compound; space group; system; functional; result
Mo2InGaO8; Imm2; -; HSE12; "max. atomic spin moment ms 0.681 μB; ΔH_mix relative to MoGaO₄ (I41md) and MoInO₄ (I41md) 27.46 meV per atom"
Ga₄CO₄; No. 82; +0.5% uniaxial strain along [110]; HSE06; calculated direct band gap 3.510 eV